Simulation summary

ordered In0.5Ga0.5F2 in No. 15 | r²SCAN+rVV10 | hole density of states mass: 2.4 m_e | effective density of valence states at 300 K: 9e+19 per cm³ | distance to the next valence band: 1.26 eV
Ga7Pd4La3 in No. 12 | DFT (r2SCAN) | colour CIELAB (L*): 83 | colour CIELAB (a*): 0.00 | colour CIELAB (b*): 6 | colour CIELAB (C*): 6
Zr2PdCuF11 in No. 12 | DFT (r2SCAN) | density: 4.22 g/cm³
pyrite-type manganese ditelluride in No. 205 | r²SCAN+rVV10 | plasma frequency: 0.58 eV | rms Fermi velocity: 2.63 ×10⁵ m/s | resistivity times mean free path: 427 ×10⁻¹⁶ Ω m²